Within PBEsol, CaCuSb (P6_3/mmc, no. 194) is found to have a calculated energy band gap of 0.00 eV. Li4SnSiS6 (P1, no. 1) was studied in HSE06, where its calculated energy band gap equals 3.63 eV. Within PBEsol+DMFT, Cs2NaVI6 (P-3m1, no. 164) (+4.5% shear strain between [1-100] and [0001]) is found to have a calculated energy band gap of 0.48 eV. Hf2AuAl (I4/mmm, no. 139) was studied in LAK, where its calculated energy band gap equals 0.00 eV.